| Crystal | Case | Theory | Mixing energy relative to isostructural SnSSe and HfSSe sheets [meV per atom] |
|---|---|---|---|
| Hf<sub>2</sub>SnS<sub>3</sub>Se<sub>3</sub> | isolated sheet | DFT (PBEsol) | 54.65 |
| HfSn<sub>2</sub>S<sub>3</sub>Se<sub>3</sub> | isolated sheet | PET-OMAD-S (machine-learned potential) | 7.320 |